First-principles data

two-dimensional SnTe monolayer with the SnS-type lattice, at -2% biaxial strain, in a form that is relaxed from a start with the two planes slid opposite ways, and the metals close together between the chalcogens, on the polar form's lattice / LDA (remark: not checked against measurements; it has no polar well) / energy relative to the polar form: 208.13 meV per 4-atom cell
an SnS-type monolayer of PbGeSe2 (Ge and Se above, Pb and Se below), in a form with no polar shift, on its own relaxed lattice / r2SCAN+rVV10 (remark: not checked against measurements) / energy relative to the polar form: 139.54 meV per 4-atom cell